Relaxed structures from a DFT study of an O vacancy holding one H in amorphous In-Sn oxide (In:Sn = 1:1)

They can include metastable forms and reference structures, such as a clean host or a free molecule. Learned potentials proposed many of the starting structures, and made any amorphous part.

A periodic cell (HIn28O97Sn28, charge -1), relaxed in r2SCAN:
154
Lattice="12.6135 0 0 0 12.6135 0 0 0 12.6135" pbc="T T T"
O 5.86 5.937 0.024
O 1.734 5.345 0.093
Sn 3.828 5.585 0.058
In 5.349 11.526 0.103
Sn 6.709 7.823 0.187
O 3.395 10.16 0.18
O 6.812 2.768 0.345
O 3.968 3.567 0.483
O 9.654 9.557 0.48
O 4.549 0.844 0.739
In 12.45 0.864 0.741
In 9.937 7.298 0.875
In 11.559 10.426 0.926
O 0.78 11.546 0.979
O 8.466 0.147 1.102
O 1.806 1.734 1.089
In 7.302 4.78 1.132
In 1.147 3.78 1.288
O 10.683 5.327 1.394
O 5.41 8.764 1.392
O 9.75 2.751 1.495
O 7.916 7.008 1.646
Sn 8.302 10.803 1.616
Sn 3.411 8.493 1.664
Sn 5.397 2.401 1.77
O 1.417 8.175 1.802
O 3.743 6.444 1.965
O 6.299 11.497 2.132
O 11.352 8.72 2.343
Sn 2.877 0.325 2.456
O 5.698 4.262 2.505
O 10.151 11.174 2.508
O 11.768 0.746 2.748
In 9.629 0.826 2.748
O 12.293 3.58 2.847
O 7.048 1.914 2.962
Sn 10.265 4.098 2.983
O 2.292 4.024 3.084
O 8.248 4.724 3.117
O 8.026 9.533 3.142
O 4.562 1.241 3.305
O 3.706 9.712 3.271
In 5.871 9.686 3.344
In 4.034 5.111 3.548
Sn 0.33 8.33 3.535
In 7.694 6.721 3.865
O 0.913 10.373 3.888
Sn 6.383 0.282 3.983
In 10.02 9.561 3.995
O 9.704 2.423 4.072
O 5.885 7.737 4.072
O 1.765 1.313 4.244
O 12.528 6.46 4.167
O 9.57 7.482 4.176
In 12.562 12.217 4.239
O 8.37 12.353 4.17
Sn 0.962 3.166 4.334
In 6.924 3.425 4.563
O 2.032 8.054 4.61
O 5.704 11.202 4.829
O 4.846 3.725 4.941
O 10.436 4.777 4.895
Sn 2.612 9.915 5.049
O 10.93 11.159 5.281
O 3.65 6.008 5.436
O 11.692 8.614 5.36
H 3.209 11.698 5.363
Sn 10.816 6.657 5.538
O 6.504 1.434 5.617
O 6.813 5.702 5.557
O 12.155 2.745 5.732
In 1.515 6.399 5.747
Sn 10.102 2.964 5.934
O 1.619 4.252 5.944
In 5.243 7.44 6.035
In 9.144 12.005 6.114
In 2.517 0.593 6.211
O 0.528 12.584 6.189
O 8.24 3.543 6.261
O 4.092 9.323 6.365
Sn 4.294 4.393 6.735
O 1.315 10.001 6.679
O 10.056 1.124 6.794
O 12.223 6.014 6.819
In 5.865 10.545 6.805
O 9.173 6.615 6.886
O 6.808 8.671 6.915
O 3.768 2.134 7.01
O 9.749 9.539 6.963
Sn 11.761 10.014 6.968
Sn 0.035 4.118 7.335
O 7.612 11.571 7.31
Sn 7.584 5.143 7.374
In 6.037 1.638 7.611
O 5.094 6.114 7.635
In 11.984 0.826 7.663
O 5.98 3.735 7.657
O 2.097 6.922 7.698
O 10.753 3.55 7.784
Sn 8.546 8.309 7.991
O 0.767 2.356 8.152
O 5.292 12.099 8.24
O 3.04 4.275 8.332
In 2.045 8.934 8.323
O 11.306 11.563 8.289
O 2.45 0.233 8.364
O 12.51 8.927 8.53
Sn 2.729 2.298 8.819
O 7.639 1.345 8.934
O 7.433 6.72 8.912
O 8.383 4.366 9.061
In 9.345 2.551 9.218
O 0.509 4.772 9.203
O 3.779 8.137 9.303
Sn 2.174 5.868 9.386
O 10.068 7.533 9.414
O 7.86 9.676 9.429
In 7.313 11.901 9.396
O 11.15 1.391 9.63
In 5.399 6.75 9.558
Sn 3.815 12.133 9.668
O 4.292 1.573 9.918
O 2.498 10.302 10.007
In 12.477 3.054 10.349
In 9.107 5.895 10.296
Sn 11.792 8.254 10.262
O 1.077 7.292 10.369
Sn 11.043 12.006 10.409
O 1.908 2.733 10.634
O 10.796 4.352 10.637
O 3.812 5.603 10.589
O 10.721 9.937 10.593
O 5.05 10.806 10.654
O 8.992 11.85 10.717
O 0.381 12.227 10.657
Sn 3.952 9.117 11.03
O 5.719 8.147 11.096
Sn 8.796 9.713 11.187
O 6.519 0.114 11.363
O 9.274 2.285 11.368
O 2.959 12.471 11.482
O 8.457 7.7 11.682
Sn 1.537 11.055 11.773
In 3.299 1.892 11.949
O 0.354 9.389 11.931
O 11.453 7.206 12.013
Sn 7.873 1.24 12.177
O 8.691 5.042 12.204
O 3.181 7.645 12.337
O 12.186 2.878 12.521
Sn 10.267 3.795 12.481
In 0.93 7.313 12.531
O 10.989 12.271 12.474
O 7.223 10.072 12.575

A periodic cell (HIn28O97Sn28, charge -1), relaxed in HSE06:
154
Lattice="12.6135 0 0 0 12.6135 0 0 0 12.6135" pbc="T T T"
O 5.845 5.948 0.028
O 1.732 5.352 0.124
Sn 3.817 5.594 0.061
In 5.372 11.563 0.097
Sn 6.684 7.833 0.183
O 3.375 10.153 0.187
O 6.808 2.801 0.36
O 3.963 3.574 0.459
O 9.658 9.528 0.483
O 4.577 0.871 0.703
In 12.449 0.849 0.755
In 9.853 7.216 0.759
In 11.553 10.414 0.917
O 0.767 11.541 0.965
O 8.466 0.159 1.097
O 1.794 1.746 1.092
In 7.278 4.801 1.134
In 1.133 3.781 1.29
O 10.665 5.309 1.386
O 5.406 8.768 1.392
O 9.75 2.746 1.487
O 7.892 7.009 1.635
Sn 8.303 10.807 1.599
Sn 3.41 8.499 1.667
Sn 5.375 2.418 1.76
O 1.429 8.159 1.829
O 3.755 6.452 1.965
O 6.301 11.505 2.113
O 11.402 8.811 2.41
Sn 2.847 0.345 2.491
O 5.668 4.268 2.497
O 10.129 11.197 2.481
In 9.646 0.821 2.736
O 11.782 0.719 2.763
O 12.291 3.588 2.846
O 7.016 1.938 2.96
Sn 10.256 4.096 2.974
O 2.279 4.042 3.078
O 8.236 4.732 3.103
O 8.029 9.565 3.131
O 4.562 1.243 3.276
O 3.71 9.688 3.288
In 5.874 9.698 3.336
In 4.014 5.114 3.548
Sn 0.349 8.345 3.565
In 7.709 6.72 3.873
O 0.942 10.381 3.927
Sn 6.376 0.297 3.964
In 10.027 9.56 3.958
O 9.724 2.425 4.053
O 5.934 7.766 4.091
O 12.531 6.483 4.187
O 9.561 7.505 4.215
O 8.362 12.398 4.15
O 1.795 1.358 4.265
Sn 0.964 3.184 4.33
In 12.533 12.178 4.258
In 6.905 3.423 4.559
O 2.024 8.063 4.654
O 5.734 11.216 4.817
O 10.419 4.792 4.873
O 4.852 3.756 4.954
Sn 2.621 9.913 5.078
O 10.894 11.123 5.286
O 3.649 6.015 5.431
O 11.706 8.603 5.396
H 3.211 11.709 5.366
Sn 10.824 6.661 5.541
O 6.489 1.432 5.606
O 6.825 5.721 5.574
O 12.152 2.781 5.706
In 1.511 6.404 5.772
Sn 10.11 2.972 5.912
O 1.61 4.263 5.937
In 5.261 7.448 6.031
In 9.13 12.048 6.068
In 2.51 0.603 6.215
O 8.248 3.546 6.224
O 0.525 12.608 6.169
O 4.132 9.34 6.336
O 10.088 1.122 6.745
Sn 4.304 4.424 6.743
O 1.319 9.994 6.71
O 12.214 5.982 6.813
In 5.891 10.55 6.793
O 9.183 6.593 6.907
O 3.785 2.124 7.019
O 6.804 8.668 6.952
O 9.776 9.474 7.032
Sn 11.744 9.972 6.997
Sn 0.036 4.094 7.323
O 7.653 11.536 7.29
Sn 7.616 5.135 7.356
In 6.029 1.66 7.592
O 5.993 3.76 7.641
O 5.044 6.144 7.633
In 11.982 0.809 7.661
O 2.074 6.923 7.728
O 10.76 3.515 7.769
Sn 8.538 8.285 8.013
O 0.783 2.33 8.109
O 3.046 4.265 8.328
O 11.33 11.548 8.285
O 5.331 12.079 8.271
O 2.487 0.228 8.359
In 2.024 8.935 8.359
O 12.507 8.912 8.563
Sn 2.732 2.29 8.81
O 7.656 1.34 8.865
O 7.416 6.684 8.906
O 8.408 4.343 9.032
In 9.351 2.528 9.212
O 0.517 4.726 9.189
O 3.771 8.173 9.317
Sn 2.154 5.847 9.389
O 7.866 9.655 9.443
In 7.358 11.912 9.365
In 5.374 6.779 9.54
O 10.063 7.497 9.451
O 11.152 1.377 9.627
Sn 3.83 12.141 9.68
O 4.279 1.574 9.924
O 2.505 10.308 10.023
In 9.1 5.853 10.271
Sn 11.786 8.226 10.28
In 12.47 3.034 10.352
O 1.046 7.242 10.39
Sn 11.058 11.973 10.402
O 1.892 2.705 10.614
O 3.787 5.626 10.587
O 10.729 9.907 10.609
O 0.38 12.183 10.639
O 10.8 4.337 10.65
O 5.033 10.826 10.702
O 9.024 11.814 10.67
Sn 3.944 9.132 11.049
O 5.696 8.147 11.099
Sn 8.802 9.712 11.188
O 6.575 0.121 11.353
O 9.239 2.302 11.362
O 2.941 12.478 11.476
O 8.421 7.706 11.678
Sn 1.54 11.05 11.776
In 3.281 1.891 11.947
O 0.367 9.379 11.94
O 11.462 7.21 12.039
Sn 7.856 1.279 12.213
O 8.711 5.074 12.216
O 3.178 7.649 12.346
O 12.174 2.859 12.521
Sn 10.265 3.783 12.48
O 11.005 12.261 12.459
In 0.938 7.322 12.55
O 7.24 10.08 12.572

A periodic cell (In28O98Sn28), relaxed in r2SCAN:
154
Lattice="12.6135 0 0 0 12.6135 0 0 0 12.6135" pbc="T T T"
O 1.784 5.45 0.014
Sn 8.162 1.407 0.126
Sn 6.819 7.879 0.124
O 3.797 10.376 0.066
O 11.193 12.096 0.104
In 5.482 11.719 0.193
O 4.088 3.648 0.448
O 6.814 2.82 0.469
O 9.743 9.548 0.511
In 12.588 0.9 0.787
In 10.071 7.243 0.84
O 4.439 0.898 0.923
In 7.299 4.845 1.092
In 11.645 10.308 1.145
O 1.833 2.019 1.199
In 1.028 4.041 1.343
O 8.722 0.035 1.421
O 9.632 2.708 1.405
O 10.752 5.24 1.353
O 5.519 8.712 1.392
O 1.706 12.054 1.385
O 7.997 6.999 1.587
Sn 3.534 8.382 1.626
Sn 8.376 10.664 1.658
Sn 5.384 2.447 1.867
O 3.874 6.391 1.877
O 1.567 7.947 1.86
O 11.465 8.386 2.085
O 6.386 11.513 2.192
O 5.721 4.305 2.541
Sn 2.782 0.616 2.639
O 11.87 0.491 2.746
O 10.21 10.892 2.743
O 12.203 3.525 2.848
O 6.992 1.844 3.036
Sn 10.195 3.999 2.967
O 2.147 4.264 3.149
O 8.259 4.697 3.065
O 3.727 9.677 3.118
In 9.836 0.46 3.153
O 7.993 9.48 3.228
In 5.874 9.654 3.345
O 4.493 1.261 3.412
In 4.019 5.149 3.538
Sn 0.283 8.194 3.458
O 0.72 10.199 3.678
In 7.714 6.717 3.802
O 1.561 1.451 4.011
O 5.861 7.665 4.024
Sn 6.424 0.212 4.094
O 9.736 2.308 4.086
O 12.463 6.402 4.241
O 9.574 7.497 4.174
In 0.184 12.165 4.341
Sn 0.875 3.27 4.383
In 9.846 9.614 4.421
O 2.713 11.899 4.484
O 8.396 12.22 4.512
In 6.882 3.438 4.602
O 1.968 8.012 4.578
Sn 2.58 9.9 4.81
O 5.699 11.132 4.849
O 4.796 3.704 4.87
O 10.364 4.72 4.899
O 11.597 8.626 5.439
O 11.046 11.309 5.443
O 6.853 5.617 5.462
O 3.622 5.973 5.46
Sn 10.771 6.613 5.539
O 6.414 1.425 5.677
O 12.118 2.773 5.8
In 1.491 6.443 5.816
Sn 10.067 2.899 5.978
O 1.517 4.334 6.005
In 5.205 7.398 5.974
O 0.646 0.152 6.246
O 3.984 9.189 6.168
O 8.204 3.472 6.293
In 2.707 0.291 6.39
O 1.388 10.156 6.548
In 9.001 11.948 6.54
Sn 4.227 4.303 6.674
O 3.403 2.248 6.806
O 9.103 6.687 6.838
O 9.529 9.783 6.817
In 5.668 10.488 6.844
O 10.059 1.078 6.941
O 12.164 6.089 6.901
O 6.725 8.694 6.932
Sn 11.886 10.119 6.924
Sn 12.561 4.192 7.405
Sn 7.481 5.126 7.362
O 4.101 11.659 7.513
O 5.929 3.673 7.577
O 5.266 6.053 7.573
O 7.146 11.826 7.61
In 12.066 0.852 7.747
In 6.259 1.631 7.729
O 2.203 7.009 7.719
O 10.681 3.573 7.813
Sn 8.491 8.346 7.942
In 2.25 9.075 8.139
O 0.675 2.529 8.317
O 3.068 4.356 8.343
O 0.015 8.898 8.355
O 11.542 11.534 8.446
O 2.143 0.416 8.599
Sn 2.758 2.36 8.727
O 7.463 6.774 8.92
O 8.309 4.359 9.049
O 7.811 1.317 9.074
O 4.021 8.459 9.122
O 4.625 1.423 9.216
O 0.474 4.931 9.286
O 10.091 7.514 9.291
In 9.443 2.599 9.362
Sn 2.174 5.928 9.385
O 8.098 9.712 9.431
In 5.425 6.878 9.455
Sn 3.764 12.168 9.454
O 11.289 1.32 9.764
In 7.398 11.962 9.783
Sn 11.852 8.097 10.012
O 2.579 10.435 10.122
In 9.054 5.904 10.248
O 1.196 7.498 10.339
O 5.32 11.069 10.262
In 12.606 3.065 10.377
O 10.781 4.251 10.545
O 3.848 5.798 10.519
O 2.128 2.853 10.599
Sn 11.311 11.978 10.587
O 11.088 9.85 10.699
O 9.267 11.718 10.797
Sn 4.185 9.333 10.915
O 5.853 8.256 11.015
Sn 9.067 9.672 11.181
O 0.589 12.547 11.24
O 3.306 0.07 11.379
O 9.383 2.193 11.465
O 8.607 7.685 11.649
O 6.873 0.218 11.76
O 11.595 7.279 11.896
In 3.193 2.002 12.135
Sn 1.941 11.284 12.052
O 8.723 5.023 12.154
O 3.288 7.837 12.264
Sn 10.314 3.8 12.446
O 12.248 2.929 12.53
O 5.922 6.003 12.527
In 1.014 7.526 12.5
O 0.723 9.765 12.531
Sn 3.886 5.634 12.58
O 7.334 10.044 12.557

A periodic cell (HIn28O97Sn28, charge +1), relaxed in r2SCAN:
154
Lattice="12.6135 0 0 0 12.6135 0 0 0 12.6135" pbc="T T T"
O 11.022 12.328 0.015
Sn 6.834 7.9 0.111
O 3.61 10.264 0.162
In 5.302 11.718 0.192
O 4.132 3.65 0.33
O 7.065 2.838 0.431
O 9.793 9.626 0.495
In 12.548 0.925 0.82
In 10.073 7.367 0.859
O 4.513 0.975 1.04
In 7.399 4.923 1.021
In 11.713 10.466 1.007
O 1.671 2.028 1.089
O 0.923 11.623 1.132
O 8.483 0.198 1.348
In 1.038 4.013 1.277
O 10.75 5.371 1.349
O 5.52 8.731 1.343
O 9.862 2.763 1.449
Sn 5.47 2.612 1.555
O 8.012 7.043 1.58
Sn 3.508 8.516 1.562
Sn 8.407 10.788 1.603
O 3.834 6.484 1.82
O 1.517 8.136 1.779
O 6.377 11.465 2.166
O 11.39 8.684 2.322
O 5.732 4.36 2.542
O 10.231 11.193 2.602
H 4.088 0.391 2.663
In 9.796 0.749 2.9
O 11.885 0.827 2.872
O 12.275 3.636 2.859
Sn 10.293 4.116 2.934
O 8.294 4.75 2.98
O 2.188 4.332 3.076
O 8.127 9.52 3.12
O 6.519 1.888 3.178
O 3.808 9.672 3.154
In 5.962 9.562 3.282
In 4.008 5.247 3.449
Sn 0.384 8.295 3.489
O 4.335 0.204 3.6
In 7.778 6.733 3.768
O 0.836 10.294 3.811
Sn 6.435 0.005 4.003
O 9.536 2.474 4.014
O 5.926 7.598 3.98
In 10.094 9.564 4.047
O 2.041 1.628 4.177
O 12.52 6.475 4.207
O 9.614 7.484 4.162
In 12.592 12.123 4.245
Sn 0.96 3.264 4.332
In 7.048 3.57 4.367
O 8.396 12.487 4.426
O 2.032 8.108 4.646
Sn 3.876 1.665 4.941
O 4.576 3.551 4.881
O 10.32 4.775 4.889
Sn 2.737 10.014 4.882
O 6.026 10.882 4.89
O 6.828 5.504 5.369
O 3.739 6.005 5.396
O 10.918 11.175 5.359
O 11.626 8.61 5.48
Sn 10.801 6.64 5.552
O 5.713 1.061 5.676
O 12.111 2.81 5.692
In 1.501 6.462 5.776
Sn 10.042 2.899 5.9
O 1.595 4.337 5.967
In 5.302 7.463 5.952
O 0.511 0.113 6.117
O 8.109 3.334 6.221
O 4.084 9.126 6.225
In 9.033 11.854 6.39
Sn 4.283 4.528 6.714
O 10.01 1.059 6.8
O 3.199 1.675 6.778
O 9.079 6.633 6.842
O 1.31 10.155 6.819
In 2.374 12.124 6.785
O 12.204 6.05 6.863
In 5.709 10.431 6.89
O 6.813 8.657 6.973
Sn 11.749 10.053 7.017
O 9.613 9.775 7.061
Sn 12.586 4.139 7.325
Sn 7.517 5.092 7.289
O 5.878 3.592 7.449
O 5.394 6.063 7.549
O 7.16 11.892 7.519
In 11.96 0.858 7.648
In 6.214 1.553 7.709
O 10.672 3.56 7.72
O 2.276 6.873 7.698
O 4.142 11.399 7.802
Sn 8.537 8.33 8.033
O 0.672 2.433 8.216
O 3.094 4.179 8.271
In 2.12 8.913 8.323
O 11.443 11.588 8.404
O 12.538 8.85 8.464
Sn 2.703 2.196 8.685
O 2.079 0.237 8.767
O 8.275 4.352 8.979
O 7.496 6.775 8.982
O 7.736 1.348 9.103
O 4.57 1.35 9.205
O 0.507 4.803 9.217
O 3.978 8.357 9.178
In 9.42 2.631 9.288
O 10.101 7.568 9.342
Sn 2.179 5.816 9.385
In 5.468 6.875 9.481
O 7.976 9.782 9.463
Sn 3.761 12.104 9.634
O 11.205 1.385 9.661
In 7.313 11.917 9.688
In 9.134 5.891 10.189
Sn 11.828 8.252 10.199
O 2.54 10.343 10.162
In 12.587 3.022 10.329
O 1.19 7.386 10.285
O 10.742 4.288 10.467
O 3.892 5.703 10.461
O 5.253 10.982 10.48
Sn 11.174 12.087 10.537
O 2.116 2.726 10.555
O 10.858 9.994 10.597
O 9.077 11.91 10.892
O 5.846 8.255 11.032
Sn 4.127 9.253 10.961
O 0.484 12.442 11.011
Sn 8.943 9.755 11.209
O 9.39 2.281 11.402
O 6.582 0.255 11.595
O 3.239 12.557 11.565
O 8.604 7.757 11.668
O 11.562 7.233 11.944
Sn 1.687 11.141 11.94
O 0.465 9.498 12.043
O 8.773 5.088 12.103
In 3.072 1.915 12.225
O 3.285 7.763 12.224
Sn 8.112 1.216 12.324
O 12.22 3.029 12.433
Sn 10.334 3.848 12.417
Sn 3.908 5.671 12.537
O 5.945 6.005 12.522
In 1.037 7.421 12.451
O 1.824 5.419 12.573
O 7.337 10.11 12.564

A periodic cell (HIn28O97Sn28, charge +1), relaxed in HSE06:
154
Lattice="12.6135 0 0 0 12.6135 0 0 0 12.6135" pbc="T T T"
Sn 6.861 7.927 0.101
O 3.681 10.31 0.171
In 5.352 11.81 0.189
O 4.089 3.688 0.332
O 6.97 2.933 0.478
O 9.844 9.628 0.484
In 12.527 0.926 0.876
In 10.1 7.385 0.855
O 4.493 1.027 1.037
O 1.624 2.073 1.043
In 7.393 4.971 1.016
In 11.768 10.461 1.008
O 0.957 11.691 1.144
In 0.992 4.047 1.235
O 9.693 2.793 1.335
O 10.677 5.347 1.317
O 5.555 8.732 1.346
O 8.591 0.186 1.458
Sn 5.388 2.668 1.594
O 8.033 7.048 1.568
Sn 3.547 8.53 1.556
Sn 8.45 10.777 1.57
O 3.853 6.503 1.816
O 1.573 8.108 1.806
O 6.403 11.501 2.155
O 11.427 8.646 2.31
O 5.652 4.379 2.593
O 10.278 11.128 2.616
H 4.064 0.417 2.679
O 12.223 3.611 2.8
O 11.889 0.775 2.922
Sn 10.234 4.073 2.882
O 2.108 4.387 3.044
O 8.242 4.735 2.978
In 9.83 0.59 3.1
O 8.151 9.555 3.103
O 6.49 1.906 3.174
O 3.836 9.655 3.155
In 5.995 9.592 3.27
In 3.922 5.266 3.445
Sn 0.421 8.286 3.478
O 4.324 0.241 3.608
In 7.781 6.725 3.757
O 0.836 10.272 3.788
Sn 6.425 0.026 4.004
O 9.591 2.436 3.969
O 5.984 7.646 3.99
In 10.121 9.531 4.04
O 2.047 1.709 4.151
O 12.534 6.492 4.22
O 9.604 7.475 4.157
Sn 0.917 3.3 4.294
In 0.014 12.076 4.286
In 6.957 3.599 4.371
O 8.367 12.468 4.505
O 2.016 8.133 4.699
O 10.31 4.768 4.826
O 4.524 3.554 4.905
Sn 2.786 10.02 4.873
O 6.01 10.911 4.877
Sn 3.846 1.671 4.96
O 6.798 5.524 5.375
O 3.728 6.014 5.385
O 10.919 11.152 5.377
Sn 10.794 6.62 5.524
O 11.594 8.592 5.488
O 5.703 1.083 5.675
O 12.096 2.833 5.653
In 1.479 6.481 5.81
Sn 10.037 2.897 5.863
O 1.554 4.356 5.939
In 5.316 7.468 5.931
O 0.539 0.13 6.121
O 8.114 3.364 6.145
O 4.141 9.136 6.182
In 9.034 11.823 6.453
O 10.027 1.042 6.743
Sn 4.285 4.558 6.711
O 3.187 1.602 6.782
O 12.168 6.018 6.848
O 9.061 6.62 6.821
In 2.365 12.053 6.819
O 1.266 10.152 6.934
In 5.723 10.438 6.885
O 6.809 8.655 6.977
Sn 11.734 10.01 7.032
O 9.613 9.754 7.092
Sn 12.569 4.116 7.3
Sn 7.524 5.089 7.258
O 5.887 3.613 7.408
O 5.345 6.089 7.542
In 11.945 0.832 7.634
O 7.184 11.842 7.566
In 6.181 1.568 7.707
O 10.666 3.515 7.689
O 2.261 6.874 7.727
O 4.167 11.393 7.832
Sn 8.51 8.311 8.028
O 0.655 2.417 8.188
O 3.088 4.159 8.241
O 12.475 8.739 8.431
In 2.053 8.892 8.419
O 11.445 11.559 8.391
Sn 2.68 2.182 8.66
O 2.099 0.23 8.777
O 8.276 4.318 8.92
O 7.452 6.738 8.949
O 7.733 1.339 9.034
O 4.56 1.373 9.193
O 0.506 4.777 9.193
O 3.962 8.409 9.21
In 9.411 2.599 9.283
O 10.053 7.479 9.324
Sn 2.166 5.786 9.382
In 5.431 6.919 9.452
O 7.984 9.71 9.477
Sn 3.778 12.125 9.64
O 11.207 1.352 9.653
In 7.38 11.964 9.75
Sn 11.777 8.106 10.142
In 9.052 5.844 10.157
O 2.583 10.372 10.211
In 12.56 2.994 10.305
O 1.174 7.377 10.27
O 10.719 4.277 10.419
O 2.09 2.722 10.524
O 3.868 5.727 10.456
O 5.303 11.079 10.536
Sn 11.223 12.022 10.516
O 10.952 9.882 10.608
O 9.192 11.771 10.777
O 5.852 8.26 11.029
Sn 4.176 9.309 10.985
O 0.51 12.371 10.961
Sn 9.012 9.715 11.179
O 9.354 2.268 11.382
O 3.253 12.605 11.561
O 8.633 7.742 11.681
O 6.808 0.281 11.751
O 8.714 5.053 12.047
O 11.602 7.225 11.953
Sn 1.732 11.178 11.976
In 3.042 1.952 12.21
O 3.308 7.805 12.224
O 0.561 9.539 12.174
O 12.178 3.057 12.41
Sn 10.31 3.873 12.355
In 1.066 7.48 12.449
Sn 3.902 5.708 12.536
O 5.935 6.039 12.541
Sn 8.181 1.412 12.609
O 1.822 5.468 12.58
O 7.404 10.081 12.556
O 11.074 12.305 12.611

A periodic cell (HIn28O97Sn28, charge +1), relaxed in r2SCAN:
154
Lattice="12.6135 0 0 0 12.6135 0 0 0 12.6135" pbc="T T T"
Sn 6.812 7.899 0.118
In 5.343 11.702 0.097
O 3.569 10.257 0.161
O 6.862 2.928 0.468
O 4.007 3.681 0.537
O 9.762 9.594 0.479
O 4.784 1.052 0.574
In 12.548 0.881 0.771
In 10.044 7.345 0.824
O 1.687 1.96 1.029
In 11.688 10.442 0.976
In 7.338 4.903 1.077
O 0.897 11.586 1.14
O 8.478 0.217 1.309
In 1.08 3.937 1.272
O 5.48 8.763 1.316
O 10.736 5.374 1.353
O 9.758 2.797 1.457
O 7.998 7.079 1.583
Sn 3.466 8.545 1.575
Sn 8.4 10.81 1.573
Sn 5.349 2.504 1.771
O 1.482 8.16 1.796
O 3.79 6.515 1.871
O 6.354 11.528 2.175
O 11.374 8.71 2.335
O 10.194 11.21 2.566
O 5.69 4.329 2.655
O 11.87 0.823 2.825
O 12.264 3.635 2.847
In 9.774 0.766 2.879
Sn 10.283 4.129 2.942
O 8.299 4.825 3.017
O 6.988 2.019 3.068
O 2.198 4.218 3.101
O 8.075 9.588 3.142
O 4.595 1.065 3.2
In 5.936 9.62 3.215
O 3.786 9.708 3.176
In 3.952 5.244 3.472
Sn 0.354 8.309 3.508
In 7.784 6.812 3.765
Sn 6.475 0.251 3.88
O 0.851 10.313 3.868
O 9.644 2.465 4.033
O 5.94 7.683 3.957
In 10.087 9.612 4.033
O 12.512 6.474 4.211
O 9.616 7.545 4.19
In 0.057 12.209 4.217
O 1.908 1.53 4.286
Sn 0.905 3.242 4.348
In 7.033 3.669 4.386
O 8.35 12.42 4.421
O 2.026 8.079 4.636
O 5.715 11.117 4.842
H 4.75 11.296 4.844
Sn 3.818 1.722 4.9
O 4.518 3.601 4.947
O 10.35 4.787 4.897
Sn 2.675 9.962 4.93
O 10.923 11.197 5.312
O 6.81 5.601 5.41
O 3.71 6.042 5.407
O 11.676 8.628 5.457
O 5.714 1.135 5.625
Sn 10.81 6.657 5.551
O 12.104 2.769 5.74
In 1.484 6.462 5.802
Sn 10.037 2.915 5.921
In 5.327 7.446 5.919
O 1.561 4.333 5.97
O 8.111 3.404 6.207
O 4.177 9.164 6.153
O 0.476 12.571 6.184
In 9.065 11.857 6.375
Sn 4.257 4.567 6.743
O 10.007 1.066 6.802
O 3.238 1.685 6.786
O 9.107 6.635 6.838
O 1.408 10.095 6.807
In 2.426 12.149 6.761
O 12.199 6.06 6.881
O 6.89 8.664 6.859
O 9.656 9.774 7.042
Sn 11.796 10.094 6.97
In 5.744 10.369 7.007
Sn 7.515 5.125 7.318
Sn 12.573 4.146 7.351
O 5.874 3.644 7.468
O 7.184 11.848 7.468
O 5.333 6.106 7.567
In 11.956 0.869 7.653
In 6.157 1.591 7.678
O 10.66 3.576 7.74
O 2.267 6.848 7.729
O 4.194 11.426 7.81
Sn 8.572 8.325 8.004
O 0.667 2.432 8.228
O 3.072 4.173 8.288
In 2.072 8.873 8.408
O 12.516 8.851 8.43
O 11.457 11.582 8.388
O 2.08 0.223 8.739
Sn 2.693 2.186 8.693
O 7.471 6.77 8.929
O 7.744 1.366 8.981
O 8.259 4.355 9.004
O 4.557 1.349 9.222
O 0.48 4.797 9.249
O 3.995 8.372 9.168
In 9.41 2.635 9.315
O 10.088 7.527 9.331
Sn 2.171 5.781 9.415
O 7.937 9.735 9.424
In 5.446 6.857 9.504
In 7.414 11.966 9.623
Sn 3.742 12.087 9.643
O 11.188 1.382 9.673
O 2.509 10.31 10.147
In 9.093 5.887 10.219
Sn 11.817 8.205 10.165
O 1.186 7.39 10.273
In 12.571 3.001 10.353
O 10.715 4.276 10.487
O 3.875 5.686 10.505
O 5.21 10.961 10.529
Sn 11.181 12.043 10.511
O 2.115 2.739 10.557
O 10.876 9.926 10.591
O 9.153 11.801 10.758
O 5.822 8.233 11.042
Sn 4.096 9.231 10.979
O 0.471 12.417 10.995
Sn 8.938 9.734 11.167
O 9.302 2.285 11.425
O 6.731 0.179 11.502
O 3.148 12.54 11.524
O 8.569 7.741 11.64
O 11.546 7.203 11.925
Sn 1.674 11.123 11.947
O 0.46 9.476 12.047
O 8.733 5.095 12.145
In 3.14 1.924 12.187
O 3.254 7.747 12.245
Sn 7.944 1.39 12.43
Sn 10.301 3.845 12.429
O 12.182 2.998 12.453
In 1.006 7.415 12.467
O 1.782 5.422 12.6
Sn 3.873 5.658 12.602
O 5.906 6.012 12.587
O 7.319 10.11 12.557
O 11.013 12.28 12.602
